First-principles data

| crystal | symmetry | theory | result |
|---|---|---|---|
| C17H15BrO4 | Pc | r²SCAN+rVV10 | electrons per atom (filled shells, Br 4p) 5.0; band centre from the valence band top (filled shells, Br 4p) -2.54 eV |
| bismuth vanadium oxide Bi4V2O11 | P21/c | r²SCAN | electrons per atom (filled shells, O 2p) 4.9; band centre from the valence band top (filled shells, O 2p) -2.42 eV |
| Ag2In intermetallic | C2/c | r²SCAN | electrons per atom (filled shells, Ag 4d) 9.8; band centre from the Fermi level (filled shells, Ag 4d) -5.13 eV; electrons per atom (filled shells, In 5s) 1.3; band centre from the Fermi level (filled shells, In 5s) -5.88 eV; electrons per atom (filled shells, In 5p) 2.5; band centre from the Fermi level (filled shells, In 5p) -3.43 eV |
| yttrium manganese germanide Y3Mn2Ge7 | Cmmm | r²SCAN | electrons per atom (filled shells, Ge 4p) 2.8; band centre from the Fermi level (filled shells, Ge 4p) -3.20 eV |
| C18H14N2O | C2/c | r²SCAN+rVV10 | electrons per atom (filled shells, N 2p) 3.5; band centre from the valence band top (filled shells, N 2p) -3.76 eV |
| SrBi3O4Cl3 | I4mm | r²SCAN+rVV10 | electrons per atom (filled shells, Cl 3p) 5.6; band centre from the valence band top (filled shells, Cl 3p) -3.05 eV |
| V3(PO4)2 | P21/c | r²SCAN+U | electrons per atom (filled shells, V 3d) 3.5; band centre from the valence band top (filled shells, V 3d) -0.94 eV; electrons per atom (filled shells, P 3p) 1.0; band centre from the valence band top (filled shells, P 3p) -8.23 eV; electrons per atom (filled shells, O 2p) 5.0; band centre from the valence band top (filled shells, O 2p) -5.99 eV |
| iron tantalum oxide FeTaO4 | Pna21 | r²SCAN+U | electrons per atom (filled shells, Fe 3d) 5.6; band centre from the valence band top (filled shells, Fe 3d) -5.55 eV; electrons per atom (filled shells, Ta 5d) 2.3; band centre from the valence band top (filled shells, Ta 5d) -4.12 eV; electrons per atom (filled shells, O 2p) 5.0; band centre from the valence band top (filled shells, O 2p) -2.75 eV |